With PBE+D3(BJ), we obtain for AlB3N4 (Imm2) (at 2 GPa) a largest B–ligand distance in the first coordination shell of 1.565 Å and a volume change of -5.487 %.